DFT results

With PBE, we obtain for an AlBAs₂(112̄0) slab (R3m, no. 160) (9.3 Å film) a calculated band gap of 0.44 eV. With PBEsol, we obtain for L12 PtAu₃ (remark: doubtful) a density of states within about 0.4 eV of the Fermi level of 0.450 states/eV per atom. Calculations on Ge2NbTiO8 (C222) with HSE06 yield a net magnetic moment of 0.08 μB/atom. With PBEsol, we obtain for a fcc copper(001) slab (9.1 Å film) a work function of 4.62 eV. Experimentally, it has a work function of 4.6 eV (single crystal, (001) face).